First-principles data

InP, hydrogen interstitial neighboring a vacancy on the phosphorus sublattice (Hᵢ–V_P), charge +1, spin 1/2, about Cs symmetry, nucleus: P with 4 In at 2.55 to 2.56 Å, 6.46 Å from the atom with the most spin, mean of 2 alike
functional: DD-PBE0 on HSE06 geometries
remark: this charge is never the stable one; the isotropic part lacks core polarization
³¹P Fermi contact hyperfine constant: 43.2 MHz
axial hyperfine parameter b of phosphorus-31 (with A∥ = a + 2b): 5.04 MHz

GaP, ruthenium replacing gallium (Ru_Ga), charge -1, spin 1, about C3v symmetry, nucleus: P with 4 Ga at 2.35 to 2.37 Å, 5.95 Å from the atom with the most spin, mean of 6 alike
functional: DD-PBE0 on HSE06 geometries
remark: the ground state is unsure; the isotropic part lacks core polarization
³¹P Fermi contact hyperfine constant: 39.0 MHz
axial hyperfine parameter b of phosphorus-31 (with A∥ = a + 2b): 3.70 MHz

sinoite (Si₂N₂O), phosphorus replacing silicon neighboring fluorine replacing oxygen (P_Si–F_O), charge -1, spin 1/2, about C1 symmetry, nucleus: P with 3 N at 1.74 to 2.13 Å and 1 Si at 2.49 Å, part of the defect and with the most spin
functional: DD-PBE0 on HSE06 geometries
remark: this charge is never the stable one; the isotropic part lacks core polarization
³¹P Fermi contact hyperfine constant: 258 MHz
axial hyperfine parameter b of phosphorus-31 (with A∥ = a + 2b): 186 MHz